Simulation summary

crystal	symmetry	system	theory	remark	density of states within about 0.2 eV of the Fermi level [states/eV per atom]
CoRuSi<sub>4</sub>	R-3m	at 20 gigapascals	r2SCAN meta-GGA	doubtful: the average over energy may be far from the value at the Fermi level itself, and can even change the other way	0.270